When Mg₄Hg₂SeTe₅ [P3m1] (uniaxially strained by +0.8% along [112̄0]) is calculated with DFT (r2SCAN), the average Poisson strain is -0.276 %.